Within DFT-PBE, Sr2BiTaO6 (Pmm2) (remark: doubtful) is found to have a hole mass (harmonic mean over directions) of 1.069 m_e.
ordered Sn0.25Si0.75O2 (C2) was studied in DFT-PBEsol (remark: doubtful), where its hole mass (harmonic mean over directions) equals 4.180 m_e.
WMo3S4Te4 (Pm) (+3% biaxial strain in the (001) plane) was studied in MS2, where its hole mass (harmonic mean over directions) equals 0.909 m_e.
ZnPtF6 (R-3) (+0.5% [11-20] uniaxial strain) was studied in WC (remark: doubtful), where its hole mass (harmonic mean over directions) equals 3.256 m_e.
LaBiAl2O6 (Imm2) was studied in DFT-r2SCAN, where its hole mass (harmonic mean over directions) equals 1.399 m_e.
Within DFT-PBEsol, Cd6S5Se (Cm) is found to have a hole mass (harmonic mean over directions) of 0.286 m_e.
ScGaN2 (Pna21) was studied in DFT-PBE (remark: doubtful), where its hole mass (harmonic mean over directions) equals 7.138 m_e.
Within DFT-r2SCAN, Sr4Hf3O10 (I4/mmm) is found to have a hole mass (harmonic mean over directions) of 1.429 m_e.
scandium(III) oxide (Sc2O3) (R3m) (uniaxial ε_[11-20] = +2.4%, ε⊥ = 0) was studied in DFT-PBEsol, where its hole mass (harmonic mean over directions) equals 0.969 m_e, its energy relative to the unstrained cell equals 5.239 meV/atom and its uniaxial stress, positive in tension equals 5.911 GPa.
InAlO3 (R3c) (-0.75% [1-100] uniaxial strain) was studied in DFT (LDA), where its hole mass (harmonic mean over directions) equals 2.642 m_e.
RbNaO (P4/nmm) was studied in DFT-PBEsol, where its hole mass (harmonic mean over directions) equals 2.820 m_e.
Within PBE+D3(BJ), GaB5N3Sb3 (C2) (at 1.5 GPa) is found to have a hole mass (harmonic mean over directions) of 0.184 m_e.
Within DFT-PBEsol, ordered HfGe0.5Si0.5O4 (I-4) (uniaxial ε_[100] = +3%, ε⊥ = 0) is found to have a hole mass (harmonic mean over directions) of 1.331 m_e and a uniaxial stress, positive in tension of 12.22 GPa.
ordered Ba0.5Ca0.5ZrO3 (Pmm2) was studied in DFT-r2SCAN (remark: doubtful), where its hole mass (harmonic mean over directions) equals 1.803 m_e.
ordered Sn0.5Si0.5O2 (I4_1md) (+1.2% equibiaxial strain in (001)) was studied in DFT-r2SCAN, where its hole mass (harmonic mean over directions) equals 1.470 m_e, its energy relative to the unstrained cell equals 2.785 meV/atom and its mean in-plane stress, positive in tension equals 4.120 GPa.
ordered Ba0.5Sr0.5HfO3 (P4/mmm) was studied in GLLB-SC (remark: doubtful), where its hole mass (harmonic mean over directions) equals 1.671 m_e.
Within DFT-PBE, ordered Ba0.75Sr0.25O (Pm-3m) (+1.5% [001] uniaxial strain) is found to have a hole mass (harmonic mean over directions) of 0.971 m_e, an energy relative to the unstrained cell of 1.276 meV/atom and a uniaxial stress, positive in tension of 1.349 GPa.
BAl3P2As2 (Pmm2) was studied in DFT-PBE, where its hole mass (harmonic mean over directions) equals 0.286 m_e, its shear modulus (Hill average) equals 50.60 GPa, its Young's modulus (Hill average) equals 126.6 GPa, its Poisson's ratio (Hill average) equals 0.251 and its Vickers hardness (empirical estimate) equals 7.640 GPa.
Within PBE+D3(BJ), TiSn3S2Se6 (P3m1) (remark: doubtful: the gap is so narrow that the bands may be inverted) is found to have a hole mass (harmonic mean over directions) of 0.716 m_e.
GaAl2N3 (P6_3mc) (shear strain of +5.4% between the [1-100] and [0001] directions) was studied in DFT-PBE, where its hole mass (harmonic mean over directions) equals 0.690 m_e, its energy relative to the unstrained cell equals 10.12 meV/atom and its shear stress equals 5.431 GPa.
Within DFT-r2SCAN, IGZO (InGaZnO4) (R3m) (under biaxial strain of +1.5% in the (0001) plane, other dimensions fixed) is found to have a hole mass (harmonic mean over directions) of 1.147 m_e.
BaPbHf2O6 (Pmm2) was studied in DFT (LDA) (remark: doubtful), where its hole mass (harmonic mean over directions) equals 1.454 m_e.
ordered Hf0.25Zr0.75O2 (P-4m2) (under biaxial strain of +1.6% in the (001) plane, other dimensions fixed) was studied in rev-vdW-DF2 (remark: doubtful), where its hole mass (harmonic mean over directions) equals 1.496 m_e.
ordered W0.5Mo0.5S0.75Te1.25 (Pm) (+0.75% [100] uniaxial strain) was studied in r2SCAN+D3(BJ), where its hole mass (harmonic mean over directions) equals 1.685 m_e, its energy relative to the unstrained cell equals 0.553 meV/atom and its uniaxial stress, positive in tension equals 1.103 GPa.
ordered In0.5Ga0.5P (P-4m2) was studied in DFT-PBEsol, where its hole mass (harmonic mean over directions) equals 0.167 m_e.
Within optB86b-vdW, In2AlPAs2 (Imm2) is found to have a hole mass (harmonic mean over directions) of 0.109 m_e.
K3LaI6 (Fm-3m) was studied in DFT-r2SCAN (remark: doubtful), where its hole mass (harmonic mean over directions) equals 1.421 m_e.
indium(I) iodide (InI) (Cmcm) was studied in r2SCAN+D3(BJ), where its hole mass (harmonic mean over directions) equals 0.273 m_e.
ordered K0.5Li0.5S (P3m1) was studied in DFT (LDA), where its hole mass (harmonic mean over directions) equals 0.866 m_e.
Sr3Ti2PbO9 (P4/mmm) was studied in revPBE+U, where its hole mass (harmonic mean over directions) equals 0.545 m_e.
Within DFT-PBE, PbZn5S6 (P3m1) is found to have a hole mass (harmonic mean over directions) of 0.551 m_e.
TaVMoO8 (Cm) (+1% [001] uniaxial strain) was studied in DFT-r2SCAN, where its hole mass (harmonic mean over directions) equals 2.382 m_e, its energy relative to the unstrained cell equals 0.482 meV/atom and its uniaxial stress, positive in tension equals 1.121 GPa.